Calculated properties

- reactant complex of the gas-phase ligand exchange Rh(Me-amd)(CO)2 + Al(CH3)3 → Rh(CH3)(CO)2 + Al(Me-amd)(CH3)2, singlet; Me-amd: N,N'-dimethylacetamidinate: ωB97X-D3(BJ) distance between the Al and N atoms that become bonded in the reaction 2.06 angstrom, Mayer bond order for the aluminum–nitrogen bond established in the course of the reaction 0.38